- NaSmTe2 [R-3m]: HSE06 high-frequency dielectric constant 6.61, index of refraction (n) 2.57, birefringence δ 0.328, optical reflectivity at photon energies below Eg 0.194, electronic dipole polarizability 20.0 Å³ per formula unit
- ScAs3O9 [Cc, No. 9], calculated at 300 K: r2SCAN cutoff frequency for 50% of the phonon heat transport 40 cm-1, cutoff frequency for 90% of the phonon heat transport 158 cm-1
- NbSeO5 [P1, No. 1]: r²SCAN+rVV10 and r²SCAN frequency of the most intense Raman mode 85 cm-1, integrated intensity of the strongest Raman line as a percentage of the total 15, absolute Raman scattering efficiency of the strongest line 470 ×10⁻⁹ per cm per sr, Raman scattering efficiency integrated over the whole spectrum 3100 ×10⁻⁹ per cm per sr, ⟨ε∞⟩ 4.18
- silicon oxide phosphate [R-3, No. 148], holes: HSE06 + SOC (remark: The holes are so heavy that they may hop rather than move in bands, which the calculation assumes) 900 K Seebeck coefficient when doped to 1e+18 carriers per cubic centimeter 805 uV/K, 900 K Seebeck coefficient when doped to 1e+19 carriers per cubic centimeter 606 uV/K, 900 K Seebeck coefficient when doped to 1e+20 carriers per cubic centimeter 408 uV/K, 900 K Seebeck coefficient when doped to 1e+21 carriers per cubic centimeter 207 uV/K
- tetragonal inverse spinel zinc germanate, calculated at 600 K: r2SCAN lattice thermal conductivity along the a axis 5.1 W/(m K), phonon thermal conductivity along b 5.1 W/(m K), κL,c 5.8 W/(m K)
- BaHgSn [P63/mmc]: r²SCAN + SOC (remark: The undoped crystal's own electrons and holes change the coefficient by 10 μV/K or more up to 10²⁰ per cm³ at 300 K, up to 10²⁰ at 600 K and up to 10²⁰ at 900 K, and the second set's often at heavier doping and lower temperature too. Those values, of which some even have their sign reversed, hang on the overlap, and on giving electrons and holes the same relaxation time. r2SCAN can close a real gap. HSE06 gives these bands no gap) intrinsic σ/τ at 300 K 19 ×10¹⁸ per Ω m s, intrinsic σ/τ at 600 K 21 ×10¹⁸ per Ω m s, intrinsic σ/τ at 900 K 25 ×10¹⁸ per Ω m s
- RbEu(SO4)2 [C2/c], at 300 K: r2SCAN cutoff frequency for 50% of the phonon heat transport 42 cm-1, cutoff frequency for 90% of the phonon heat transport 154 cm-1
- Sn3(P2O7)2 [P21/c, No. 14]: r2SCAN rms vibrational amplitude of O in the a direction at 298 K 0.118 Å, rms displacement of O along the b axis at 298 K 0.121 Å, root-mean-square displacement of oxygen along the c axis at 298 K 0.122 Å
- AgMg2InS4 [I-42m]: r2SCAN powder SHG coefficient 3.79 pm/V, maximum second-order NLO coefficient d for co-polarized fundamental and SH waves 5.18 pm/V, Miller coefficient 0.068 pm/V
- gadolinium disulfide [P21/c, No. 14], calculated at 300 K: r2SCAN lattice thermal conductivity along the a axis 2.7 W/(m K), phonon thermal conductivity along b 3.0 W/(m K), κL,c 2.8 W/(m K)
- NaSm3GeS7 [P63, No. 173]: r2SCAN 1D u_rms(Na) at 298 K 0.096 Å, 1D u_rms(Sm) at 298 K 0.087 Å, 1D u_rms(Ge) at 298 K 0.082 Å, 1D u_rms(S) at 298 K 0.088 Å
- neptunium tribromide [P63/m, No. 176]: HSE06 high-frequency dielectric constant 4.48, index of refraction (n) 2.12, birefringence δ 0.066, optical reflectivity at photon energies below Eg 0.128, electronic dipole polarizability 15.3 Å³ per formula unit
- LaAuO3 [Pbcm], at 300 K: r2SCAN lattice thermal conductivity 8.3 W/(m K), lattice contribution to thermal conductivity in the isotopically pure limit 8.3 W/(m K), κL at 100 nm grain size 4.6 W/(m K), lattice contribution to the thermal diffusivity 3.7 mm²/s, constant-volume heat capacity 2.22 MJ/(m³ K), heat-capacity-weighted phonon–phonon linewidth in per cent of frequency 1.8
- Ba2RhO3F [P4/nmm]: r2SCAN root-mean-square displacement of barium along the c axis at 298 K 0.084 Å, r.m.s. amplitude of thermal vibration of Ba transverse to the c-axis at T = 298 K 0.084 Å, root-mean-square displacement of rhodium along the c axis at 298 K 0.081 Å, r.m.s. amplitude of thermal vibration of Rh transverse to the c-axis at T = 298 K 0.059 Å, root-mean-square displacement of oxygen along the c axis at 298 K 0.099 Å, r.m.s. amplitude of thermal vibration of O transverse to the c-axis at T = 298 K 0.095 Å
- stannite Cu2HgGeS4: r2SCAN 1D u_rms(Cu) at 0 K 0.054 Å, 1D u_rms(Hg) at 0 K 0.044 Å, 1D u_rms(Ge) at 0 K 0.041 Å, 1D u_rms(S) at 0 K 0.050 Å
- AgAlGe2O6 [C2/c, No. 15]: r2SCAN (remark: without LO-TO splitting) highest optical phonon frequency at Γ 990 cm-1